DFT results

cristobalite-like germanium(IV) selenide(1 1 0) surface (I4̄2d)
functional: r2SCAN+rVV10
ionisation energy: 5.96 eV

hafnium molybdate (HfMo₂O₈) (P4/nnc), (1 0 1) face
functional: r2SCAN
ionisation energy: 8.98 eV

Hg₂Ti₃Ta₂O₁₃(1 0 0) surface (C2/c)
functional: r2SCAN+U
ionisation energy: 7.11 eV

NaSbSe₂(1 0 0) surface (Fd3̄m)
functional: r2SCAN
ionisation energy: 4.68 eV

Cs₂TiTeS₂(0 0 1) surface (Cmcm)
functional: r2SCAN
ionisation energy: 4.99 eV

In4GeS4 (Pa-3), (111) surface
functional: r2SCAN
ionisation energy: 5.62 eV

Ba₄HfO₆(112̄0) surface (R3̄c)
functional: r2SCAN
ionisation energy: 3.59 eV

Sc2SeSCl2 (P2/c), (010) surface
functional: r2SCAN+D4
ionisation energy: 6.68 eV

alpha-manganese(II) molybdate(1 1 0) surface (C2/m)
functional: r2SCAN+U
ionisation energy: 5.93 eV

CuZnPS4 (I-4), (100) surface
functional: r2SCAN
ionisation energy: 5.97 eV

CaWN2 (P63/mmc), (0001) surface
functional: r2SCAN
ionisation energy: 3.19 eV

palladium phosphide sulfide (PdPS) (Pbcn), (1 0 0) face
functional: r2SCAN+rVV10
ionisation energy: 5.89 eV